Relaxed structures from a DFT study of Zr at the Σ7 (0001) twist grain boundary in hcp Ru

They can include metastable forms and reference structures, such as a clean host or a free molecule. Learned potentials proposed many of the starting structures, and made any amorphous part.

A periodic cell (Ru251Zr), relaxed in r2SCAN with the first 42 atoms held:
252
Lattice="12.3917 0 0 -6.1959 10.7316 0 0 0 25.8435" pbc="T T T"
Ru 8.261 0 1.094
Ru 2.065 3.577 1.094
Ru -4.131 7.154 1.094
Ru 5.596 0.525 1.155
Ru 2.943 1.006 1.155
Ru 0.365 1.547 1.186
Ru 10.049 2.046 1.155
Ru 7.354 2.487 1.186
Ru 4.674 3.119 1.186
Ru -0.6 4.102 1.155
Ru 9.139 4.584 1.155
Ru 6.561 5.124 1.186
Ru 3.853 5.623 1.155
Ru 1.158 6.065 1.186
Ru -1.523 6.697 1.186
Ru 5.596 7.679 1.155
Ru 2.943 8.161 1.155
Ru 0.365 8.702 1.186
Ru -2.343 9.2 1.155
Ru -5.039 9.642 1.186
Ru 4.674 10.274 1.186
Ru 4.131 0 24.749
Ru 6.796 0.525 24.688
Ru 9.449 1.006 24.688
Ru -0.365 1.547 24.658
Ru 2.343 2.046 24.688
Ru 5.038 2.487 24.658
Ru 7.718 3.119 24.658
Ru -2.065 3.577 24.749
Ru 0.6 4.102 24.688
Ru 3.253 4.584 24.688
Ru 5.831 5.124 24.658
Ru 8.539 5.623 24.688
Ru -1.158 6.065 24.658
Ru 1.522 6.697 24.658
Ru 4.131 7.154 24.749
Ru 6.796 7.679 24.688
Ru -2.943 8.161 24.688
Ru -0.365 8.702 24.658
Ru 2.343 9.2 24.688
Ru 5.038 9.642 24.658
Ru -4.674 10.274 24.658
Ru 5.879 2.043 3.248
Ru 5.022 4.617 3.25
Ru -1.169 8.196 3.249
Ru 4.13 0 3.296
Ru 1.486 0.494 3.252
Ru 11.222 1.037 3.251
Ru 8.565 1.527 3.259
Ru 3.236 2.551 3.253
Ru 0.593 3.075 3.25
Ru 10.324 3.578 3.299
Ru 7.683 4.071 3.257
Ru 2.368 5.105 3.254
Ru -0.315 5.622 3.256
Ru -2.962 6.127 3.257
Ru 6.787 6.653 3.257
Ru 4.13 7.155 3.298
Ru 1.487 7.649 3.253
Ru -3.828 8.684 3.252
Ru 5.881 9.197 3.253
Ru 3.236 9.705 3.255
Ru 0.592 10.23 3.254
Ru 8.262 0 5.364
Ru 5.604 0.506 5.376
Ru 2.954 1.023 5.378
Ru 0.304 1.532 5.388
Ru 10.028 2.035 5.368
Ru 7.373 2.536 5.376
Ru 4.717 3.07 5.387
Ru 2.07 3.577 5.359
Ru -0.58 4.091 5.365
Ru 9.15 4.599 5.403
Ru 6.491 5.117 5.377
Ru 3.832 5.623 5.378
Ru 1.177 6.125 5.391
Ru -1.468 6.653 5.375
Ru 8.252 7.159 5.352
Ru 5.607 7.662 5.381
Ru 2.954 8.176 5.38
Ru 0.305 8.69 5.389
Ru -2.361 9.201 5.377
Ru -5.02 9.706 5.389
Ru 4.719 10.221 5.389
Ru 1.477 0.51 7.527
Ru 11.217 1.019 7.52
Ru 8.561 1.538 7.543
Ru 5.891 2.041 7.522
Ru 3.248 2.554 7.54
Ru 0.596 3.067 7.532
Ru -2.041 3.554 7.501
Ru 7.644 4.07 7.486
Ru 5.011 4.606 7.523
Ru 2.357 5.107 7.538
Ru -0.313 5.618 7.53
Ru -2.95 6.164 7.494
Ru 6.792 6.639 7.548
Ru 1.479 7.661 7.526
Ru -1.173 8.19 7.519
Ru -3.836 8.694 7.535
Ru 5.896 9.194 7.529
Ru 3.241 9.706 7.538
Ru 0.592 10.227 7.538
Ru 4.129 7.156 7.558
Ru -2.069 10.728 7.556
Ru 2.067 3.572 9.623
Ru -4.149 7.196 9.632
Ru 2.065 10.726 9.621
Ru 5.598 0.5 9.666
Ru 2.96 1.027 9.664
Ru 0.315 1.532 9.663
Ru 10.039 2.004 9.665
Ru 7.341 2.495 9.673
Ru 4.707 3.083 9.668
Ru -0.544 4.074 9.666
Zr 9.153 4.614 9.734
Ru 6.465 5.116 9.669
Ru 3.821 5.626 9.664
Ru 1.174 6.115 9.665
Ru -1.448 6.701 9.665
Ru 5.604 7.657 9.668
Ru 2.959 8.179 9.665
Ru 0.318 8.696 9.669
Ru -2.369 9.209 9.668
Ru -5.023 9.701 9.669
Ru 4.713 10.229 9.671
Ru 1.518 0.477 11.737
Ru 11.246 1.069 11.74
Ru 5.812 2.024 11.741
Ru 5.019 4.67 11.742
Ru -0.377 5.607 11.73
Ru 1.523 7.614 11.739
Ru -1.152 8.264 11.735
Ru 5.834 9.177 11.743
Ru 8.557 1.537 11.761
Ru 3.256 2.571 11.771
Ru 0.594 3.049 11.776
Ru 7.641 3.983 11.844
Ru 2.333 5.11 11.771
Ru 6.811 6.616 11.762
Ru 4.126 7.156 11.83
Ru -3.866 8.699 11.78
Ru 3.251 9.716 11.77
Ru 0.602 10.218 11.774
Ru -2.072 10.73 11.835
Ru -2.011 3.524 11.928
Ru -2.913 6.257 11.881
Ru 2.071 3.577 14.024
Ru 2.066 10.727 14.019
Ru 10.866 0.461 14.116
Ru 1.159 1.08 14.119
Ru 3.853 1.534 14.082
Ru 6.561 2.032 14.118
Ru 9.129 2.569 14.095
Ru -0.589 3.046 14.101
Ru 4.681 4.037 14.118
Ru -2.337 5.1 14.088
Ru 0.365 5.606 14.108
Ru 2.943 6.146 14.08
Ru 5.594 6.625 14.08
Ru -4.14 7.176 14.054
Ru -1.528 7.604 14.115
Ru 1.154 8.242 14.111
Ru 3.854 8.688 14.083
Ru 6.561 9.186 14.116
Ru -3.249 9.727 14.091
Ru -0.599 10.206 14.085
Ru 7.361 4.687 14.156
Ru 4.133 0.001 16.226
Ru 6.788 0.502 16.183
Ru 9.431 1.027 16.188
Ru -0.313 1.53 16.19
Ru 2.369 2.05 16.185
Ru 5.026 2.539 16.184
Ru 7.68 3.086 16.195
Ru 10.327 3.572 16.242
Ru 0.592 4.079 16.184
Ru 3.237 4.604 16.184
Ru 5.877 5.117 16.195
Ru 8.57 5.633 16.201
Ru -1.169 6.113 16.184
Ru 1.485 6.66 16.179
Ru 4.13 7.156 16.224
Ru 6.782 7.658 16.191
Ru -2.956 8.183 16.191
Ru -0.313 8.689 16.185
Ru 2.368 9.205 16.181
Ru 5.024 9.695 16.185
Ru -4.709 10.236 16.187
Ru 10.911 0.504 18.325
Ru 1.177 1.027 18.32
Ru 3.833 1.531 18.309
Ru 6.495 2.042 18.321
Ru 9.147 2.552 18.314
Ru -0.589 3.067 18.313
Ru 2.065 3.577 18.291
Ru 4.715 4.082 18.322
Ru 7.371 4.606 18.328
Ru -2.36 5.108 18.316
Ru 0.303 5.621 18.323
Ru 2.951 6.132 18.306
Ru 5.601 6.647 18.314
Ru -4.132 7.158 18.297
Ru -1.478 7.66 18.322
Ru 1.177 8.181 18.318
Ru 3.832 8.686 18.308
Ru 6.496 9.199 18.321
Ru -3.242 9.71 18.31
Ru -0.591 10.223 18.308
Ru 2.064 10.73 18.293
Ru 4.131 0 20.484
Ru 6.787 0.509 20.467
Ru 9.438 1.022 20.468
Ru -0.301 1.532 20.456
Ru 2.362 2.047 20.468
Ru 5.018 2.549 20.456
Ru 7.674 3.071 20.457
Ru -2.065 3.576 20.486
Ru 0.592 4.086 20.466
Ru 3.242 4.6 20.467
Ru 5.893 5.111 20.457
Ru 8.558 5.624 20.467
Ru -1.176 6.127 20.456
Ru 1.479 6.649 20.456
Ru 4.129 7.155 20.484
Ru 6.786 7.665 20.469
Ru -2.953 8.178 20.469
Ru -0.301 8.688 20.457
Ru 2.361 9.2 20.467
Ru 5.018 9.703 20.458
Ru -4.717 10.226 20.458
Ru 8.26 -0.001 22.549
Ru 2.064 3.577 22.549
Ru -4.131 7.153 22.548
Ru 10.905 0.494 22.592
Ru 1.17 1.039 22.591
Ru 3.826 1.526 22.59
Ru 6.509 2.043 22.591
Ru 9.154 2.551 22.59
Ru -0.592 3.076 22.59
Ru 4.709 4.071 22.591
Ru 7.366 4.616 22.592
Ru -2.369 5.104 22.589
Ru 0.314 5.62 22.592
Ru 2.959 6.128 22.59
Ru 5.603 6.653 22.59
Ru -1.486 7.648 22.591
Ru 1.17 8.193 22.591
Ru 3.826 8.681 22.59
Ru 6.51 9.198 22.592
Ru -3.237 9.705 22.591
Ru -0.592 10.23 22.59

A periodic cell (Ru251Zr), relaxed in r2SCAN with the first 42 atoms held:
252
Lattice="12.3917 0 0 -6.1959 10.7316 0 0 0 25.8435" pbc="T T T"
Ru 8.261 0 1.094
Ru 2.065 3.577 1.094
Ru -4.131 7.154 1.094
Ru 5.596 0.525 1.155
Ru 2.943 1.006 1.155
Ru 0.365 1.547 1.186
Ru 10.049 2.046 1.155
Ru 7.354 2.487 1.186
Ru 4.674 3.119 1.186
Ru -0.6 4.102 1.155
Ru 9.139 4.584 1.155
Ru 6.561 5.124 1.186
Ru 3.853 5.623 1.155
Ru 1.158 6.065 1.186
Ru -1.523 6.697 1.186
Ru 5.596 7.679 1.155
Ru 2.943 8.161 1.155
Ru 0.365 8.702 1.186
Ru -2.343 9.2 1.155
Ru -5.039 9.642 1.186
Ru 4.674 10.274 1.186
Ru 4.131 0 24.749
Ru 6.796 0.525 24.688
Ru 9.449 1.006 24.688
Ru -0.365 1.547 24.658
Ru 2.343 2.046 24.688
Ru 5.038 2.487 24.658
Ru 7.718 3.119 24.658
Ru -2.065 3.577 24.749
Ru 0.6 4.102 24.688
Ru 3.253 4.584 24.688
Ru 5.831 5.124 24.658
Ru 8.539 5.623 24.688
Ru -1.158 6.065 24.658
Ru 1.522 6.697 24.658
Ru 4.131 7.154 24.749
Ru 6.796 7.679 24.688
Ru -2.943 8.161 24.688
Ru -0.365 8.702 24.658
Ru 2.343 9.2 24.688
Ru 5.038 9.642 24.658
Ru -4.674 10.274 24.658
Ru 11.218 1.039 3.25
Ru 5.883 2.043 3.25
Ru 1.485 7.652 3.249
Ru 1.485 0.493 3.256
Ru 8.563 1.528 3.254
Ru 3.234 2.554 3.256
Ru 0.593 3.077 3.256
Ru 10.321 3.578 3.292
Ru 7.681 4.073 3.253
Ru 5.026 4.617 3.256
Ru 2.366 5.103 3.257
Ru -0.317 5.622 3.256
Ru -2.962 6.13 3.256
Ru 6.787 6.654 3.256
Ru 4.132 7.159 3.292
Ru -1.172 8.194 3.253
Ru -3.829 8.681 3.256
Ru 5.881 9.198 3.253
Ru 3.236 9.707 3.253
Ru 0.591 10.23 3.254
Ru -2.064 10.728 3.292
Ru 8.261 0.001 5.36
Ru 5.606 0.508 5.375
Ru 2.948 1.012 5.363
Ru 0.302 1.52 5.374
Ru 10.028 2.046 5.375
Ru 7.376 2.55 5.388
Ru 4.728 3.08 5.373
Ru 2.065 3.578 5.389
Ru -0.598 4.096 5.363
Ru 9.146 4.601 5.378
Ru 6.496 5.111 5.393
Ru 3.845 5.625 5.363
Ru 1.165 6.133 5.373
Ru -1.479 6.648 5.393
Ru -4.131 7.155 5.364
Ru 5.607 7.666 5.378
Ru 2.953 8.178 5.375
Ru 0.299 8.691 5.388
Ru -2.362 9.198 5.378
Ru -5.018 9.705 5.392
Ru 4.715 10.223 5.388
Ru 1.48 0.516 7.539
Ru 11.208 1.026 7.522
Ru 8.562 1.531 7.538
Ru 5.897 2.042 7.522
Ru 3.271 2.529 7.488
Ru 0.552 3.056 7.488
Ru 7.669 4.083 7.528
Ru 5.006 4.604 7.539
Ru 2.367 5.148 7.488
Ru -0.297 5.613 7.538
Ru -2.958 6.133 7.541
Ru 6.787 6.649 7.541
Ru 1.477 7.666 7.522
Ru -1.176 8.18 7.528
Ru -3.834 8.683 7.541
Ru 5.894 9.203 7.528
Ru 3.237 9.705 7.538
Ru 0.587 10.23 7.538
Ru 10.317 3.58 7.552
Ru 4.135 7.161 7.552
Ru -2.066 10.724 7.552
Ru 8.26 0.001 9.621
Ru -4.132 7.155 9.627
Ru 5.604 0.5 9.666
Ru 2.967 0.98 9.675
Ru 0.284 1.489 9.67
Ru 10.019 2.051 9.665
Ru 7.37 2.531 9.666
Ru 4.763 3.081 9.67
Zr 2.064 3.578 9.669
Ru -0.637 4.094 9.676
Ru 9.149 4.603 9.669
Ru 6.513 5.116 9.667
Ru 3.861 5.659 9.675
Ru 1.144 6.164 9.669
Ru -1.493 6.662 9.667
Ru 5.606 7.662 9.669
Ru 2.961 8.184 9.665
Ru 0.317 8.696 9.666
Ru -2.366 9.201 9.669
Ru -5.025 9.687 9.667
Ru 4.7 10.237 9.666
Ru 1.521 0.458 11.737
Ru 11.213 1.077 11.737
Ru 5.85 2.023 11.738
Ru 7.709 4.034 11.739
Ru 5.035 4.669 11.738
Ru -0.368 5.608 11.739
Ru 1.517 7.637 11.736
Ru -1.155 8.24 11.739
Ru 5.83 9.194 11.74
Ru 8.539 1.533 11.772
Ru 10.314 3.578 11.838
Ru -2.945 6.15 11.774
Ru 6.795 6.63 11.775
Ru 4.134 7.165 11.839
Ru -3.857 8.686 11.776
Ru 3.25 9.724 11.771
Ru 0.597 10.21 11.771
Ru -2.061 10.724 11.838
Ru 3.28 2.555 11.853
Ru 0.57 3.036 11.853
Ru 2.339 5.143 11.853
Ru 8.262 -0.001 14.025
Ru 2.067 3.576 14.008
Ru -4.129 7.153 14.019
Ru 10.876 0.462 14.117
Ru 1.161 1.093 14.116
Ru 3.863 1.514 14.114
Ru 6.556 2.029 14.117
Ru 9.137 2.568 14.087
Ru -0.618 3.051 14.114
Ru 4.67 4.032 14.116
Ru 7.353 4.664 14.113
Ru -2.344 5.109 14.088
Ru 0.371 5.6 14.115
Ru 2.955 6.162 14.115
Ru 5.6 6.628 14.088
Ru -1.519 7.609 14.112
Ru 1.162 8.235 14.118
Ru 3.856 8.688 14.087
Ru 6.564 9.184 14.111
Ru -3.251 9.72 14.088
Ru -0.596 10.202 14.087
Ru 6.79 0.5 16.186
Ru 9.434 1.024 16.186
Ru -0.31 1.532 16.191
Ru 2.369 2.051 16.196
Ru 5.027 2.54 16.19
Ru 7.682 3.081 16.183
Ru 10.323 3.578 16.228
Ru 0.595 4.078 16.197
Ru 3.238 4.6 16.196
Ru 5.884 5.11 16.186
Ru 8.564 5.627 16.186
Ru -1.169 6.115 16.185
Ru 1.485 6.657 16.19
Ru 4.137 7.158 16.228
Ru 6.79 7.656 16.185
Ru -2.957 8.177 16.185
Ru -0.312 8.686 16.184
Ru 2.37 9.205 16.186
Ru 5.028 9.693 16.183
Ru -4.709 10.235 16.185
Ru -2.062 10.725 16.228
Ru 8.262 -0.001 18.294
Ru 10.913 0.504 18.319
Ru 1.179 1.024 18.322
Ru 3.836 1.528 18.313
Ru 6.499 2.042 18.319
Ru 9.149 2.553 18.309
Ru -0.593 3.067 18.313
Ru 2.066 3.576 18.295
Ru 4.719 4.083 18.323
Ru 7.373 4.603 18.321
Ru -2.362 5.109 18.311
Ru 0.3 5.62 18.323
Ru 2.955 6.132 18.312
Ru 5.607 6.644 18.311
Ru -4.13 7.153 18.292
Ru -1.478 7.659 18.321
Ru 1.178 8.182 18.319
Ru 3.835 8.685 18.31
Ru 6.498 9.197 18.321
Ru -3.243 9.707 18.31
Ru -0.59 10.221 18.311
Ru 6.788 0.508 20.468
Ru 9.439 1.022 20.468
Ru -0.301 1.532 20.455
Ru 2.363 2.045 20.468
Ru 5.02 2.549 20.456
Ru 7.675 3.071 20.456
Ru -2.066 3.577 20.484
Ru 0.592 4.086 20.468
Ru 3.244 4.6 20.469
Ru 5.896 5.11 20.458
Ru 8.558 5.623 20.468
Ru -1.176 6.127 20.459
Ru 1.48 6.649 20.456
Ru 4.132 7.154 20.484
Ru 6.788 7.663 20.467
Ru -2.952 8.176 20.468
Ru -0.3 8.687 20.456
Ru 2.363 9.2 20.468
Ru 5.02 9.704 20.457
Ru -4.716 10.225 20.458
Ru -2.064 10.73 20.484
Ru 8.261 -0.001 22.549
Ru 2.065 3.576 22.548
Ru -4.131 7.153 22.549
Ru 10.906 0.494 22.591
Ru 1.17 1.039 22.591
Ru 3.827 1.526 22.591
Ru 6.51 2.042 22.591
Ru 9.155 2.55 22.59
Ru -0.592 3.075 22.591
Ru 4.71 4.071 22.591
Ru 7.367 4.615 22.592
Ru -2.369 5.103 22.591
Ru 0.315 5.62 22.591
Ru 2.959 6.128 22.592
Ru 5.604 6.653 22.591
Ru -1.486 7.648 22.592
Ru 1.171 8.193 22.591
Ru 3.827 8.681 22.59
Ru 6.51 9.197 22.592
Ru -3.237 9.705 22.591
Ru -0.592 10.229 22.59

A periodic cell (Ru251Zr), relaxed in r2SCAN with the first 42 atoms held:
252
Lattice="12.3917 0 0 -6.1959 10.7316 0 0 0 25.8435" pbc="T T T"
Ru 8.261 0 1.094
Ru 2.065 3.577 1.094
Ru -4.131 7.154 1.094
Ru 5.596 0.525 1.155
Ru 2.943 1.006 1.155
Ru 0.365 1.547 1.186
Ru 10.049 2.046 1.155
Ru 7.354 2.487 1.186
Ru 4.674 3.119 1.186
Ru -0.6 4.102 1.155
Ru 9.139 4.584 1.155
Ru 6.561 5.124 1.186
Ru 3.853 5.623 1.155
Ru 1.158 6.065 1.186
Ru -1.523 6.697 1.186
Ru 5.596 7.679 1.155
Ru 2.943 8.161 1.155
Ru 0.365 8.702 1.186
Ru -2.343 9.2 1.155
Ru -5.039 9.642 1.186
Ru 4.674 10.274 1.186
Ru 4.131 0 24.749
Ru 6.796 0.525 24.688
Ru 9.449 1.006 24.688
Ru -0.365 1.547 24.658
Ru 2.343 2.046 24.688
Ru 5.038 2.487 24.658
Ru 7.718 3.119 24.658
Ru -2.065 3.577 24.749
Ru 0.6 4.102 24.688
Ru 3.253 4.584 24.688
Ru 5.831 5.124 24.658
Ru 8.539 5.623 24.688
Ru -1.158 6.065 24.658
Ru 1.522 6.697 24.658
Ru 4.131 7.154 24.749
Ru 6.796 7.679 24.688
Ru -2.943 8.161 24.688
Ru -0.365 8.702 24.658
Ru 2.343 9.2 24.688
Ru 5.038 9.642 24.658
Ru -4.674 10.274 24.658
Ru 4.132 0.003 3.299
Ru 1.484 0.495 3.251
Ru 11.22 1.043 3.252
Ru 8.566 1.53 3.252
Ru 5.88 2.048 3.256
Ru 3.237 2.555 3.257
Ru 0.589 3.079 3.252
Ru -2.065 3.581 3.297
Ru 7.682 4.075 3.255
Ru 5.024 4.618 3.257
Ru 2.368 5.107 3.257
Ru -0.315 5.624 3.254
Ru -2.959 6.131 3.255
Ru 6.789 6.659 3.251
Ru 4.13 7.16 3.294
Ru 1.485 7.651 3.253
Ru -1.171 8.196 3.255
Ru -3.827 8.684 3.254
Ru 5.881 9.201 3.252
Ru 3.236 9.709 3.254
Ru 0.592 10.231 3.252
Ru 8.263 0.004 5.359
Ru 5.604 0.505 5.367
Ru 2.954 1.018 5.368
Ru 0.301 1.538 5.388
Ru 10.034 2.051 5.378
Ru 7.383 2.561 5.378
Ru 4.717 3.076 5.41
Ru 2.061 3.59 5.354
Ru -0.593 4.093 5.378
Ru 9.148 4.604 5.38
Ru 6.511 5.119 5.378
Ru 3.825 5.633 5.366
Ru 1.179 6.13 5.392
Ru -1.478 6.655 5.391
Ru -4.127 7.162 5.362
Ru 5.606 7.67 5.376
Ru 2.953 8.185 5.377
Ru 0.304 8.69 5.39
Ru -2.36 9.206 5.38
Ru -5.019 9.705 5.388
Ru 4.718 10.232 5.388
Ru 1.473 0.511 7.523
Ru 11.219 1.036 7.527
Ru 8.56 1.539 7.537
Ru 5.92 2.027 7.479
Ru 3.212 2.549 7.496
Ru 0.581 3.079 7.534
Ru 7.664 4.089 7.536
Ru 5.022 4.647 7.483
Ru 2.37 5.112 7.548
Ru -0.302 5.631 7.528
Ru -2.95 6.14 7.538
Ru 6.792 6.66 7.536
Ru 1.482 7.665 7.528
Ru -1.176 8.188 7.528
Ru -3.831 8.699 7.538
Ru 5.89 9.204 7.527
Ru 3.241 9.723 7.538
Ru 0.59 10.226 7.539
Ru 4.136 0.017 7.563
Ru -2.07 3.586 7.556
Ru 4.129 7.168 7.554
Ru 8.26 0.006 9.622
Ru 2.02 3.597 9.627
Ru -4.122 7.175 9.619
Ru 5.62 0.469 9.683
Ru 2.932 0.993 9.665
Ru 0.308 1.546 9.669
Ru 10.027 2.055 9.666
Ru 7.411 2.545 9.675
Zr 4.724 3.107 9.721
Ru -0.597 4.093 9.668
Ru 9.162 4.616 9.663
Ru 6.549 5.161 9.684
Ru 3.807 5.682 9.683
Ru 1.171 6.128 9.668
Ru -1.483 6.669 9.667
Ru 5.607 7.672 9.666
Ru 2.966 8.202 9.666
Ru 0.32 8.692 9.67
Ru -2.365 9.211 9.666
Ru -5.03 9.705 9.665
Ru 4.71 10.252 9.665
Ru 1.505 0.461 11.743
Ru 11.23 1.102 11.742
Ru 7.713 4.052 11.732
Ru -0.362 5.625 11.743
Ru 1.53 7.623 11.738
Ru -1.156 8.248 11.739
Ru 5.827 9.204 11.738
Ru 4.121 0.024 11.83
Ru 8.547 1.538 11.77
Ru 5.835 2.02 11.841
Ru 0.585 3.071 11.769
Ru -2.074 3.59 11.834
Ru 2.343 5.107 11.764
Ru -2.936 6.164 11.773
Ru 6.817 6.676 11.768
Ru 4.132 7.19 11.836
Ru -3.845 8.709 11.768
Ru 3.254 9.754 11.776
Ru 0.609 10.198 11.778
Ru 3.178 2.534 11.851
Ru 5.081 4.801 11.859
Ru 2.051 3.576 14.042
Ru -4.121 7.149 14.024
Ru 2.061 10.729 14.023
Ru 10.869 0.448 14.112
Ru 1.161 1.077 14.122
Ru 3.87 1.505 14.112
Ru 9.136 2.565 14.088
Ru -0.607 3.04 14.086
Ru 4.643 3.977 14.112
Ru 7.352 4.644 14.112
Ru -2.35 5.101 14.081
Ru 0.363 5.594 14.117
Ru 2.943 6.135 14.084
Ru 5.59 6.625 14.078
Ru -1.521 7.605 14.115
Ru 1.157 8.227 14.114
Ru 3.849 8.681 14.085
Ru 6.558 9.171 14.111
Ru -3.254 9.709 14.087
Ru -0.602 10.192 14.091
Ru 6.583 2.014 14.153
Ru 6.787 0.481 16.199
Ru 9.432 1.016 16.186
Ru -0.316 1.524 16.184
Ru 2.368 2.042 16.192
Ru 5.026 2.526 16.207
Ru 7.684 3.078 16.192
Ru 10.327 3.568 16.227
Ru 0.585 4.07 16.192
Ru 3.236 4.592 16.183
Ru 5.877 5.099 16.178
Ru 8.56 5.619 16.183
Ru -1.173 6.107 16.183
Ru 1.485 6.649 16.184
Ru 4.131 7.143 16.221
Ru 6.786 7.645 16.182
Ru -2.961 8.17 16.186
Ru -0.313 8.677 16.187
Ru 2.368 9.195 16.185
Ru 5.025 9.684 16.181
Ru -4.711 10.226 16.181
Ru -2.065 10.717 16.236
Ru 10.912 0.497 18.319
Ru 1.175 1.018 18.32
Ru 3.832 1.521 18.315
Ru 6.499 2.034 18.327
Ru 9.15 2.546 18.311
Ru -0.593 3.06 18.31
Ru 2.064 3.571 18.294
Ru 4.715 4.076 18.324
Ru 7.371 4.6 18.322
Ru -2.365 5.101 18.307
Ru 0.299 5.613 18.32
Ru 2.952 6.125 18.31
Ru 5.603 6.637 18.307
Ru 8.259 7.146 18.292
Ru -1.48 7.651 18.319
Ru 1.176 8.173 18.321
Ru 3.834 8.677 18.306
Ru 6.496 9.189 18.317
Ru -3.246 9.7 18.312
Ru -0.593 10.211 18.317
Ru 2.067 10.722 18.295
Ru 6.788 0.503 20.468
Ru 9.439 1.018 20.468
Ru -0.302 1.528 20.456
Ru 2.36 2.041 20.468
Ru 5.018 2.545 20.459
Ru 7.676 3.068 20.455
Ru 10.326 3.573 20.484
Ru 0.59 4.082 20.467
Ru 3.242 4.595 20.468
Ru 5.893 5.106 20.458
Ru 8.557 5.619 20.467
Ru -1.179 6.122 20.456
Ru 1.478 6.644 20.456
Ru 4.13 7.149 20.482
Ru 6.786 7.659 20.466
Ru -2.954 8.172 20.468
Ru -0.302 8.681 20.457
Ru 2.362 9.195 20.467
Ru 5.019 9.699 20.455
Ru -4.718 10.221 20.457
Ru -2.066 10.726 20.486
Ru 2.064 3.574 22.549
Ru 8.26 7.152 22.549
Ru 2.065 10.728 22.549
Ru 10.905 0.491 22.591
Ru 1.17 1.036 22.592
Ru 3.826 1.523 22.59
Ru 6.51 2.041 22.592
Ru 9.154 2.548 22.59
Ru -0.593 3.073 22.59
Ru 4.709 4.069 22.591
Ru 7.366 4.614 22.592
Ru -2.37 5.101 22.59
Ru 0.313 5.617 22.591
Ru 2.958 6.125 22.59
Ru 5.603 6.651 22.589
Ru -1.487 7.646 22.592
Ru 1.17 8.19 22.591
Ru 3.827 8.678 22.59
Ru 6.509 9.195 22.591
Ru -3.238 9.702 22.59
Ru -0.592 10.227 22.59
